Computed values

formula & space group & case & method & remark & result \\
\hline
amorphous In-Ga-Zn-O (In:Ga:Zn = 5:1:6) & - & Zn atom (bonded to 3 O; to 4 O without the defect; 1.68 Å from the defect) at an O vacancy (charge 0; the missing O was bonded to 4 Zn; nearest metals Zn at 1.6 Å, Zn at 1.6 Å, Zn at 1.7 Å, Zn at 2.1 Å and Ga at 3.5 Å) & HSE06 on r2SCAN geometries & such values missed their lab check; a learned potential made the glass & quadrupole coupling C_Q of ⁶⁷Zn 10.2 MHz \\
β-Ga$_2$O$_3$ & C2/m & palladium substitutional on gallium (PdGa), charge 0, spin 1/2, on the Ga site with 6 O at a mean 2.00 Å, about C1 symmetry, nucleus: O with 3 Ga at 1.85 to 2.02 Å and 1 Pd at 2.23 Å, 2.23 Å from the atom with the most spin & DD-PBE0 on HSE06 geometries & - & isotropic ¹⁷O hyperfine coupling a -73.9 MHz; axial ¹⁷O hyperfine coupling b (A∥ = a + 2b) -20.0 MHz; quadrupole coupling eQVzz/h of ¹⁷O -2.49 MHz; net spin on the atom (in its Voronoi cell) 0.117 electrons \\
the aqueous cleavage of the Si-As bond of SiH2(OH)-AsH2 (a cluster model of arsenic-doped silicon) by water (helped by NH3) & - & 3 further explicit waters, etchant at 1 mol/L, an alternative to the lowest path found, associative path & LC-ωPBE-D3(BJ)/SMD//B3LYP-D4 & this method missed its lab check & Gibbs energy barrier at 25 °C (largest rise from the reactants or any minimum reached first) 55.1 kJ/mol \\
protonolysis reaction SiH$_3$N(CH$_3$)$_2$(g) + PH$_3$(g) → PH$_2$SiH$_3$(g) + HN(CH$_3$)$_2$(g) & - & - & transition-state theory with Eckart tunneling on r2SCAN-D4//ωB97X-D3(BJ) & the same calculation in ωB97M-V missed its lab check on rates & log10 of the rate constant in cm³ molecule⁻¹ s⁻¹ (100 °C, high-pressure limit) -30.8; log10 of the rate constant in cm³ molecule⁻¹ s⁻¹ (200 °C, high-pressure limit) -27.1; log10 of the rate constant in cm³ molecule⁻¹ s⁻¹ (300 °C, high-pressure limit) -24.8; log10 of the rate constant in cm³ molecule⁻¹ s⁻¹ (400 °C, high-pressure limit) -23.1 \\
initially bare Rh(100), after adsorbing 7.0 Cl per nm² & - & 1.15 nm² cell & r2SCAN+rVV10 & its electronic state is in doubt; r2SCAN+rVV10's magnetism here may be an artefact; this method missed its lab check on level shifts & work function 4.82 eV; change in work function from the unmodified surface -0.38 eV \\
bulk SiGe (F-43m) in which 1.56% of the silicon sites are occupied by magnesium (impurity density 3.7×10²⁰ cm⁻³) & - & neutral dopants arranged periodically in an ordered alloy, fixed undoped r2SCAN cell, without spin-orbit interaction & r2SCAN & not checked against measurements; its carriers are neither clearly free nor bound & energy of the conduction valley at L relative to the band edge (undoped host) 0.421 eV; change on doping in the energy of the conduction valley at L relative to the band edge -0.006 eV \\
W-alloyed Al(111), with a top-layer W fraction of 0.25 & - & - & PBEsol & the added element's arrangement is assumed & work function 4.22 eV \\
amorphous In-Ga oxide (In:Ga = 1:1) & - & Ga atom (bonded to 5 O; 2.36 Å from the defect) at an O vacancy holding two H (charge +2; as one H on metal and a hydroxyl; the missing O was bonded to 3 Ga; nearest metals Ga at 1.9 Å, Ga at 2.0 Å, Ga at 2.4 Å, In at 3.3 Å and Ga at 3.3 Å) & HSE06 on r2SCAN geometries & such values missed their lab check; a learned potential made the glass & quadrupole coupling C_Q of ⁷¹Ga 19.4 MHz \\